DFT results

PBEsol+D3(BJ) gives HgPbZnCdS4 (space group Cm) an effective mass of electrons of 0.36 m₀.

r2SCAN+SOC gives Lu3TiSn2N2 (space group P3m1) an E_form of -1.24 eV per atom.